{"compound": "Pt/1H-WSe₂ free-standing monolayer with two adjacent top-face Se monovacancies (one Pt atom)", "system": "adsorption minimum, atom coming from beneath the sheet", "method": "r2SCAN+rVV10", "Bader charge on the Pt atom [e]": -0.15, "Hirshfeld spin population of Pt, N↑ − N↓ [μB]": 0.00, "total spin magnetic moment [μB]": 0, "d_min(Pt–Se) [Å]": 2.38, "d_min(Pt–W) [Å]": 2.75}
{"compound": "AlN", "system": "interstitial O atom (Oᵢ), charge state 0", "method": "r2SCAN", "⟨q_Bader⟩ over 2 Al atoms at 2.8 Å from the defect centre [e]": 2.40, "⟨q_Bader⟩ over 2 N atoms at 2.9 Å from the defect centre [e]": -2.40, "⟨q_Bader⟩ over 2 N atoms at 3.2 Å from the defect centre [e]": -2.39, "QTAIM charge of a single Al atom 3.4 Å away from the defect centre [e]": 2.40, "QTAIM charge of a single N atom 3.5 Å away from the defect centre [e]": -2.40, "QTAIM charge of a single Al atom 3.8 Å away from the defect centre [e]": 2.41}